{"compound": "La2SnO2Se3", "space_group": "Pnma", "method": "r2SCAN shifted to the HSE06 gap", "calculated onset above band gap [eV]": 0.08, "onset of direct absorption at 10 per μm [eV]": 3.25, "direct absorption at 589 nm [per μm]": 0.88, "efficiency of an ideal solar cell 0.5 μm thick by direct absorption [%]": 19.4}
{"compound": "VSe4", "space_group": "#15", "method": "r2SCAN+rVV10 shifted to the HSE06 gap", "calculated onset above band gap [eV]": 0.16, "onset of direct absorption at 10 per μm [eV]": 2.29, "direct absorption at 589 nm [per μm]": 5.3, "efficiency of an ideal solar cell 0.5 μm thick by direct absorption [%]": 26.0}
{"compound": "Au2SbS2", "space_group": "#12", "method": "r2SCAN+rVV10 shifted to the HSE06 gap", "calculated onset above band gap [eV]": 0.38, "onset of direct absorption at 10 per μm [eV]": 2.39, "direct absorption at 589 nm [per μm]": 4.7, "efficiency of an ideal solar cell 0.5 μm thick by direct absorption [%]": 21.0}
{"compound": "ErTbGeBr2", "space_group": "#156", "method": "r2SCAN+rVV10 shifted to the HSE06 gap", "remark": "4f levels left out", "calculated onset above band gap [eV]": 0.47, "onset of direct absorption at 10 per μm [eV]": 0.95, "direct absorption at 589 nm [per μm]": 31, "efficiency of an ideal solar cell 0.5 μm thick by direct absorption [%]": 7.8}
{"compound": "Mg2KRbSb2", "space_group": "#99", "method": "r2SCAN+rVV10 shifted to the HSE06 gap", "calculated onset above band gap [eV]": 0.29, "onset of direct absorption at 10 per μm [eV]": 2.81, "direct absorption at 589 nm [per μm]": 1.5, "efficiency of an ideal solar cell 0.5 μm thick by direct absorption [%]": 18.0}
{"compound": "HgLi2I4", "space_group": "#121", "method": "r2SCAN shifted to the HSE06 gap + spin-orbit coupling", "calculated onset above band gap [eV]": 0.02, "onset of direct absorption at 10 per μm [eV]": 3.25, "direct absorption at 589 nm [per μm]": 0.00, "efficiency of an ideal solar cell 0.5 μm thick by direct absorption [%]": 7.7}
{"compound": "Na6GaP3", "space_group": "P-1", "method": "r2SCAN shifted to the HSE06 gap", "calculated onset above band gap [eV]": 0.06, "onset of direct absorption at 10 per μm [eV]": 2.55, "direct absorption at 589 nm [per μm]": 3.8, "efficiency of an ideal solar cell 0.5 μm thick by direct absorption [%]": 24.7}
{"compound": "Sr4AsBr5", "space_group": "#12", "method": "r2SCAN+rVV10 shifted to the HSE06 gap", "calculated onset above band gap [eV]": 0.02, "onset of direct absorption at 10 per μm [eV]": 3.49, "direct absorption at 589 nm [per μm]": 0.00, "efficiency of an ideal solar cell 0.5 μm thick by direct absorption [%]": 9.6}
{"compound": "Ca2Tl3SbO6", "space_group": "#12", "method": "r2SCAN shifted to the HSE06 gap", "calculated onset above band gap [eV]": 0.72, "onset of direct absorption at 10 per μm [eV]": 2.66, "direct absorption at 589 nm [per μm]": 0.00, "efficiency of an ideal solar cell 0.5 μm thick by direct absorption [%]": 9.5}
{"compound": "CuLaTe2", "space_group": "#10", "method": "r2SCAN+rVV10 shifted to the HSE06 gap", "calculated onset above band gap [eV]": 0.45, "onset of direct absorption at 10 per μm [eV]": 1.95, "direct absorption at 589 nm [per μm]": 15, "efficiency of an ideal solar cell 0.5 μm thick by direct absorption [%]": 19.5}
{"compound": "Bi4Ba8H2O", "space_group": "#139", "method": "r2SCAN shifted to the HSE06 gap + spin-orbit coupling", "calculated onset above band gap [eV]": 0.12, "onset of direct absorption at 10 per μm [eV]": 1.74, "direct absorption at 589 nm [per μm]": 24, "efficiency of an ideal solar cell 0.5 μm thick by direct absorption [%]": 14.6}
{"compound": "PtBa2Se", "space_group": "#123", "method": "r2SCAN+rVV10 shifted to the HSE06 gap", "calculated onset above band gap [eV]": 0.02, "onset of direct absorption at 10 per μm [eV]": 1.83, "direct absorption at 589 nm [per μm]": 14, "efficiency of an ideal solar cell 0.5 μm thick by direct absorption [%]": 29.5}
{"compound": "Sn4Ca4Sr3", "space_group": "#71", "method": "r2SCAN shifted to the HSE06 gap", "calculated onset above band gap [eV]": 0.23, "onset of direct absorption at 10 per μm [eV]": 1.29, "direct absorption at 589 nm [per μm]": 55, "efficiency of an ideal solar cell 0.5 μm thick by direct absorption [%]": 4.5}
{"compound": "Li2KSb3S6", "space_group": "#12", "method": "r2SCAN shifted to the HSE06 gap", "calculated onset above band gap [eV]": 0.78, "onset of direct absorption at 10 per μm [eV]": 2.36, "direct absorption at 589 nm [per μm]": 2.3, "efficiency of an ideal solar cell 0.5 μm thick by direct absorption [%]": 15.8}
{"compound": "UScPb2S6", "space_group": "#14", "method": "r2SCAN shifted to the HSE06 gap", "calculated onset above band gap [eV]": 0.26, "onset of direct absorption at 10 per μm [eV]": 2.43, "direct absorption at 589 nm [per μm]": 0.54, "efficiency of an ideal solar cell 0.5 μm thick by direct absorption [%]": 17.4}
{"compound": "Pu3Cs4O10", "space_group": "#38", "method": "r2SCAN shifted to the HSE06 gap", "calculated onset above band gap [eV]": 0.42, "onset of direct absorption at 10 per μm [eV]": 2.56, "direct absorption at 589 nm [per μm]": 0.30, "efficiency of an ideal solar cell 0.5 μm thick by direct absorption [%]": 15.0}